{"compound": "wurtzite ZnSe", "space_group": "P6_3mc, no. 186", "observed": "band gap = 2.8 eV (wurtzite, 0 K, direct)", "method": "HSE06@PBE", "theoretical smallest direct gap [eV]": 2.404}